Computed values

With PET-OMat-S (machine-learned potential), we obtain for Sr₂Pt₃Zn₆ (space group P-62m, #189) a Voigt–Reuss–Hill shear modulus of 22.30 GPa, an E_Hill of 59.46 GPa, an elastic stiffness constant C11 of 101.8 GPa, an elastic stiffness constant C12 of 52.99 GPa, an elastic stiffness constant C13 of 38.47 GPa and an elastic stiffness constant C33 of 79.73 GPa.